tetragonal rubidium aluminum fluoride (Rb3AlF6) (space group I4/mmm), lattice parameters set to Cs3AlF6 values; HSE06 (remark: doubtful); hole mass (harmonic mean over directions): 8.527 m_e
MgMnTeO6 (space group P312), at 2 GPa; PBEsol (remark: not the ground state); hole mass (harmonic mean over directions): 2.920 m_e; largest spin moment on one atom: 2.638 μB; magnetocrystalline anisotropy (positive for an easy axis): 0.014 meV/atom; magnetocrystalline anisotropy per volume (positive for an easy axis): 0.216 MJ/m³; orbital moment of the most magnetic element: -0.020 μB
triclinic C8H7ClO2Ru (space group P-1); r2SCAN+rVV10 (remark: doubtful); hole mass (harmonic mean over directions): 7.441 m_e
CsGeN (space group P4/nmm); LDA; hole mass (harmonic mean over directions): 2.457 m_e
orthorhombic magnesium tantalum nitride (Mg2TaN3) (space group Cmce); PBEsol; hole mass (harmonic mean over directions): 0.982 m_e
hexagonal diamond Si (space group P63/mmc); PBEsol; hole mass (harmonic mean over directions): 0.262 m_e [measured: Si (Fd-3m): hole mass = 0.49 m_e (300 K)]
BaAu2GeS2Se2 (space group P21212), on the lattice of SrAu2GeS2Se2; mBEEF; hole mass (harmonic mean over directions): 0.677 m_e
monoclinic C3H9ClSn (space group P21/m); vdW-DF-cx (remark: doubtful); hole mass (harmonic mean over directions): 3.193 m_e
tetragonal ordered TiAuAl0.5Ga0.5 (space group P-4m2); WC; hole mass (harmonic mean over directions): 1.563 m_e
triclinic Ga2O11Si3Sn (space group P1); r2SCAN+D3(BJ) (remark: doubtful); hole mass (harmonic mean over directions): 6.237 m_e
HgZnS2 (space group R3m); PBEsol+D3(BJ); hole mass (harmonic mean over directions): 0.176 m_e
α-Li3N, +2.4% (0001) biaxial strain, out-of-plane dimension fixed; PBEsol; hole mass (harmonic mean over directions): 1.350 m_e; energy relative to the unstrained cell: 4.820 meV/atom; mean in-plane stress, positive in tension: 3.376 GPa